DFT results

| Compound | Symmetry | Case | Functional | Result |
|---|---|---|---|---|
| AgSbTe₂ (silver antimony telluride) | C2/m | (010) surface plane, thickness t = 4.3 Å | DFT (PBEsol) | γ_surf 0.3 J m⁻² |
| Sc₂Ti₂BiSb | I4mm | neutral Sb on the Ti site, 30-atom simulation cell | DFT (PBEsol) | electronic DOS in a window of about ±0.4 eV centered on the Fermi energy 0.977 states/eV per atom |
| IrCoCuAl | - | (110) film, about 8 Å thick, with Ga for the outermost Al | DFT-LDA | work function φ 5.0 eV |
| BaYAgSe₃ (110) | Cmcm | thickness t = 4.0 Å | HSE12s | CBM depth below vacuum 3.2 eV |